Simulation summary

We ran WC on orthorhombic HfWSi in No. 46 and found that its D(E) averaged from about 0.2 eV below to about 0.2 eV above E$_F$ is 0.504 states/eV per atom.
When orthorhombic Fe$_2$PtPdNi$_4$ in No. 47 (+2% biaxial strain parallel to (001), zero out-of-plane strain) is calculated with DFT-PBEsol, the D(E) averaged from about 0.2 eV below to about 0.2 eV above E$_F$ is 0.821 states/eV per atom, the spin polarization around the Fermi energy is -62.30 %, the maximum spin magnetic moment on a single atom is 3.031 μB, the strain energy per atom is 13.25 meV/atom and the average in-plane stress (σ$_{xx}$ + σ$_{yy}$)/2 (tensile > 0) is 8.700 GPa.
When hexagonal CuMg$_4$P$_3$ in No. 187 (at 1 GPa) is calculated with DFT-PBEsol, the D(E) averaged from about 0.2 eV below to about 0.2 eV above E$_F$ is 0.313 states/eV per atom.
When rhombohedral PbGeMo$_2$Te$_6$ in No. 146 ((0001) in-plane biaxial strain of +3%) is calculated with r2SCAN+rVV10, the D(E) averaged from about 0.2 eV below to about 0.2 eV above E$_F$ is 0.336 states/eV per atom, the spin polarization around the Fermi energy is 72.73 % and the maximum spin magnetic moment on a single atom is 2.322 μB.
We ran DFT-r2SCAN on a freestanding sheet of TaSnSe$_2$S$_2$ and found that its D(E) averaged from about 0.2 eV below to about 0.2 eV above E$_F$ is 0.447 states/eV per atom.
We ran DFT-PBE on orthorhombic TiVSi$_4$ in No. 38 and found that its D(E) averaged from about 0.2 eV below to about 0.2 eV above E$_F$ is 0.527 states/eV per atom.
We ran DFT-PBEsol on tetragonal CoAl$_4$ in No. 139 and found that its D(E) averaged from about 0.2 eV below to about 0.2 eV above E$_F$ is 0.434 states/eV per atom, its ħω_p (directional average) is 6.383 eV, its in-plane Drude plasma frequency is 6.654 eV, its Drude plasma frequency for light polarized along c is 5.806 eV, its directionally averaged resistivity–mean free path product is 9.755 10⁻¹⁶ Ω m² and its basal-plane resistivity scaling figure of merit (ρ$_{0λ}$) is 9.304 10⁻¹⁶ Ω m².
When heazlewoodite (Ni$_3$S$_2$) (under uniaxial strain of -2.4% in the [11$\bar{2}$0] direction, other dimensions fixed) is calculated with WC, the D(E) averaged from about 0.2 eV below to about 0.2 eV above E$_F$ is 0.369 states/eV per atom, the strain energy per atom is 6.287 meV/atom and the uniaxial stress σ (positive in tension) is -6.767 GPa.
When rhombohedral TaO$_2$ in No. 160 is calculated with PBE+D3(BJ), the D(E) averaged from about 0.2 eV below to about 0.2 eV above E$_F$ is 0.908 states/eV per atom, the mean Fermi speed is 1.813 10⁵ m/s, the ħω_p (directional average) is 2.950 eV, the in-plane Drude plasma frequency is 3.600 eV, the Drude plasma frequency for light polarized along c is 0.434 eV and the directionally averaged resistivity–mean free path product is 11.67 10⁻¹⁶ Ω m².
We ran DFT-PBEsol on cubic CoFe in No. 221 and found that its D(E) averaged from about 0.2 eV below to about 0.2 eV above E$_F$ is 0.753 states/eV per atom, its spin polarization around the Fermi energy is -64.69 %, its maximum spin magnetic moment on a single atom is 2.682 μB and its relative energy vs. the I41/amd polymorph is -94.18 meV/atom. Experiment gives CoFe (Pm-3m) an ordered moment of 2.8 μB (for Fe, ordered alloy, approximate, neutron diffraction and magnetization).
When trigonal MnPdTe$_2$ in No. 164 (under uniaxial strain of -1.5% in the [0001] direction) is calculated with DFT-PBE, the D(E) averaged from about 0.2 eV below to about 0.2 eV above E$_F$ is 0.522 states/eV per atom, the spin polarization around the Fermi energy is 13.02 % and the maximum spin magnetic moment on a single atom is 3.423 μB.
When trigonal Hf$_3$Nb$_3$C$_4$ in No. 156 (at 5 GPa) is calculated with DFT (LDA), the D(E) averaged from about 0.2 eV below to about 0.2 eV above E$_F$ is 0.506 states/eV per atom.
We ran DFT-PBE on orthorhombic Zr$_2$HfTaGe$_4$ in No. 47 ((010) in-plane biaxial strain of +0.5%) and found that its D(E) averaged from about 0.2 eV below to about 0.2 eV above E$_F$ is 0.466 states/eV per atom, its strain energy per atom is 0.813 meV/atom and its average in-plane stress (σ$_{xx}$ + σ$_{yy}$)/2 (tensile > 0) is 1.529 GPa.
We ran WC on monoclinic Fe$_3$Co$_5$ in No. 6 and found that its D(E) averaged from about 0.2 eV below to about 0.2 eV above E$_F$ is 0.768 states/eV per atom, its spin polarization around the Fermi energy is -46.32 % and its maximum spin magnetic moment on a single atom is 2.623 μB.
When trigonal PbSi$_3$C$_2$Ge$_2$ in No. 156 (at 4 GPa) is calculated with r2SCAN+rVV10, the D(E) averaged from about 0.2 eV below to about 0.2 eV above E$_F$ is 0.191 states/eV per atom.
When rhombohedral MnPd in No. 166 is calculated with DFT-PBEsol (remark: not the ground state), the D(E) averaged from about 0.2 eV below to about 0.2 eV above E$_F$ is 0.738 states/eV per atom, the mean Fermi speed is 4.785 10⁵ m/s, the spin polarization around the Fermi energy is -51.72 % and the maximum spin magnetic moment on a single atom is 3.644 μB. Measurements on MnPd (P4/mmm) find an ordered moment of 4.4 μB (for Mn, neutron diffraction).
We ran DFT-r2SCAN on a sheet of TaWSe4 and found that its D(E) averaged from about 0.2 eV below to about 0.2 eV above E$_F$ is 0.473 states/eV per atom.
When rhombohedral TiHfCN in No. 166 (under uniaxial strain of +2% in the [11$\bar{2}$0] direction) is calculated with DFT-r2SCAN, the D(E) averaged from about 0.2 eV below to about 0.2 eV above E$_F$ is 0.318 states/eV per atom, the strain energy per atom is 5.962 meV/atom and the uniaxial stress σ (positive in tension) is 8.712 GPa.
When WNbS2Se2 in P3m1 (+2.4% biaxial strain in the (0001) plane) is calculated with GFN1-xTB (tight binding), the D(E) averaged from about 0.2 eV below to about 0.2 eV above E$_F$ is 0.807 states/eV per atom, the strain energy per atom is 10.61 meV/atom and the average in-plane stress (σ$_{xx}$ + σ$_{yy}$)/2 (tensile > 0) is 3.733 GPa.
We ran RPBE on SnSb7 in R-3 and found that its D(E) averaged from about 0.2 eV below to about 0.2 eV above E$_F$ is 0.490 states/eV per atom.
When monoclinic TaCu in No. 12 (+2% biaxial strain parallel to (010), zero out-of-plane strain) is calculated with DFT-PBE, the D(E) averaged from about 0.2 eV below to about 0.2 eV above E$_F$ is 0.759 states/eV per atom, the strain energy per atom is 13.60 meV/atom and the average in-plane stress (σ$_{xx}$ + σ$_{yy}$)/2 (tensile > 0) is 6.769 GPa.
When β-Pt$_2$Si ((0001) in-plane biaxial strain of -3%) is calculated with r2SCAN+SOC, the D(E) averaged from about 0.2 eV below to about 0.2 eV above E$_F$ is 0.197 states/eV per atom, the strain energy per atom is 19.66 meV/atom and the average in-plane stress (σ$_{xx}$ + σ$_{yy}$)/2 (tensile > 0) is -7.457 GPa.
We ran DFT-PBEsol on monoclinic IrPtSi$_2$ in No. 11 ((100) in-plane biaxial strain of +0.75%) and found that its D(E) averaged from about 0.2 eV below to about 0.2 eV above E$_F$ is 0.134 states/eV per atom, its strain energy per atom is 2.031 meV/atom and its average in-plane stress (σ$_{xx}$ + σ$_{yy}$)/2 (tensile > 0) is 3.030 GPa.
We ran DFT-PBEsol on ZrTaTi2Si4 in Pmmm (at 8 GPa) and found that its D(E) averaged from about 0.2 eV below to about 0.2 eV above E$_F$ is 0.497 states/eV per atom.
When tetragonal MoAl$_2$ in No. 139 is calculated with DFT-PBEsol, the D(E) averaged from about 0.2 eV below to about 0.2 eV above E$_F$ is 0.906 states/eV per atom and the mean Fermi speed is 3.076 10⁵ m/s.
When monoclinic TiSnTe$_4$ in No. 10 (under uniaxial strain of +2% in the [010] direction) is calculated with LDA (VWN), the D(E) averaged from about 0.2 eV below to about 0.2 eV above E$_F$ is 0.584 states/eV per atom.
We ran DFT-PBEsol on orthorhombic YRe$_2$SiC in No. 63 (under uniaxial strain of +1.5% in the [001] direction) and found that its D(E) averaged from about 0.2 eV below to about 0.2 eV above E$_F$ is 0.472 states/eV per atom, its strain energy per atom is 2.422 meV/atom and its uniaxial stress σ (positive in tension) is 3.490 GPa.
When Fe7Pd in Cmmm is calculated with optB88-vdW, the D(E) averaged from about 0.2 eV below to about 0.2 eV above E$_F$ is 0.912 states/eV per atom, the spin polarization around the Fermi energy is 4.90 % and the maximum spin magnetic moment on a single atom is 2.666 μB.
We ran DFT (LDA) on hexagonal TiMoS$_4$ in No. 187 (remark: doubtful) and found that its D(E) averaged from about 0.2 eV below to about 0.2 eV above E$_F$ is 0.230 states/eV per atom.
We ran rev-vdW-DF2 on hexagonal ZrTaNb$_2$N$_4$ in No. 187 (under uniaxial strain of -3% in the [0001] direction) and found that its D(E) averaged from about 0.2 eV below to about 0.2 eV above E$_F$ is 0.255 states/eV per atom, its strain energy per atom is 17.88 meV/atom and its uniaxial stress σ (positive in tension) is -16.91 GPa.
When CuGaSe2 in P3m1 is calculated with WC, the D(E) averaged from about 0.2 eV below to about 0.2 eV above E$_F$ is 0.144 states/eV per atom.
When orthorhombic Ta$_2$CSi in No. 25 is calculated with DFT-r2SCAN, the D(E) averaged from about 0.2 eV below to about 0.2 eV above E$_F$ is 0.528 states/eV per atom and the mean Fermi speed is 3.263 10⁵ m/s.